Computed values

[RPBE on rescaled r2SCAN geometries] hexagonal tantalum mononitride (P-6m2), freestanding 1.56-nm-diameter nanowire oriented along the [2-1-10] direction, wire stoichiometry Ta26N26, 52 atoms in the 1D unit cell (remark: not checked against measurements): E − E_bulk per atom at 0 K = 0.497 eV atom⁻¹, excess energy normalized by the nominal surface area at 0 K = 2.83 J m-2
[PBEsol on rescaled r2SCAN geometries] hexagonal niobium disilicide (P6222), isolated 1.2 nm thick (10-10) slab, 17 atomic layers, symmetric Si termination, as-cut d12 = 0.66 Å to the subsurface Si layer (remark: not checked against measurements): formation energy per atom relative to the bulk compound at 0 K (chemical potential of excess atoms taken from silicon in the diamond structure) = 0.309 eV atom⁻¹, 0 K surface excess energy per nominal area with a diamond-cubic silicon reservoir for off-stoichiometric atoms = 2.05 J m-2
[RPBE on rescaled r2SCAN geometries] orthorhombic hafnium disilicide (Cmcm), freestanding 1.54-nm-diameter nanowire oriented along the [001] direction, wire stoichiometry Hf14Si28, 42 atoms in the 1D unit cell (remark: not checked against measurements; partly reconstructed from the ideal cut): E − E_bulk per atom at 0 K = 0.430 eV atom⁻¹, excess energy normalized by the nominal surface area at 0 K = 1.61 J m-2
[PBEsol on rescaled r2SCAN geometries] Re (P63/mmc), free-standing 0.65 nm diameter [0001] nanowire, 10 atoms per repeat (remark: not checked against measurements): E − E_bulk per atom at 0 K = 2.063 eV atom⁻¹, excess energy normalized by the nominal surface area at 0 K = 3.66 J m-2
[PBEsol on rescaled r2SCAN geometries] ZrSi2 (Cmcm), free-standing 0.59 nm diameter [001] nanowire, 6 atoms per repeat, as Zr2Si4 (remark: not checked against measurements): E − E_bulk per atom at 0 K = 1.262 eV atom⁻¹, excess energy normalized by the nominal surface area at 0 K = 1.81 J m-2
[PBEsol on rescaled r2SCAN geometries] tetragonal zirconium trialuminide (I4/mmm), freestanding 0.79-nm-diameter nanowire oriented along the [110] direction, D023, Al12Zr4 per 16-atom repeat (remark: not checked against measurements; run without spin, though it may be magnetic): E − E_bulk per atom at 0 K = 0.973 eV atom⁻¹, excess energy normalized by the nominal surface area at 0 K = 1.79 J m-2
[PBEsol on rescaled r2SCAN geometries] Al3Ir (P63/mmc), free-standing 3.1 nm thick (0001) film, 24 atomic layers, both faces Al-terminated and cut 1.32 Å above the next Al/Ir layer (remark: not checked against measurements): E − E_bulk per atom at 0 K = 0.098 eV atom⁻¹, excess energy normalized by the nominal surface area at 0 K = 1.58 J m-2
[r2SCAN on rescaled PBEsol geometries] cubic cobalt aluminide (Pm-3m), freestanding 1.47-nm-diameter nanowire oriented along the [111] direction, wire stoichiometry Al37Co37, 74 atoms in the 1D unit cell (remark: not checked against measurements): E − E_bulk per atom at 0 K = 0.492 eV atom⁻¹, excess energy normalized by the nominal surface area at 0 K = 2.58 J m-2
[PBEsol on rescaled r2SCAN geometries] AuAl2 (Fm-3m), free-standing 0.59 nm diameter [100] nanowire, 9 atoms per repeat, as Al6Au3 (remark: not checked against measurements; partly reconstructed from the ideal cut; run without spin, though it may be magnetic): E − E_bulk per atom at 0 K = 1.101 eV atom⁻¹, excess energy normalized by the nominal surface area at 0 K = 1.44 J m-2
[r2SCAN] tetragonal intermetallic Os2Al3 (I4/mmm), freestanding 0.77-nm-diameter nanowire oriented along the [110] direction, wire stoichiometry Al9Os6, 15 atoms in the 1D unit cell (remark: not checked against measurements; magnetic here, unlike the bulk, perhaps spuriously): E − E_bulk per atom at 0 K = 1.099 eV atom⁻¹, excess energy normalized by the nominal surface area at 0 K = 2.48 J m-2
[r2SCAN] PtAl2 (Fm-3m), free-standing 0.21 nm thick (110) film, 1 atomic layer (remark: not checked against measurements): E − E_bulk per atom at 0 K = 1.556 eV atom⁻¹, excess energy normalized by the nominal surface area at 0 K = 1.52 J m-2
[r2SCAN] cubic hafnium mononitride (Fm-3m), isolated 1.17 nm thick (111) slab, 9 atomic planes thick, hafnium outermost on each side (remark: not checked against measurements; magnetic here, unlike the bulk, perhaps spuriously): energy per atom relative to the bulk crystal at 0 K (excess atoms referenced to Hf metal) = 0.253 eV atom⁻¹, 0 K surface excess energy per nominal area with a metallic Hf reservoir for off-stoichiometric atoms = 2.07 J m-2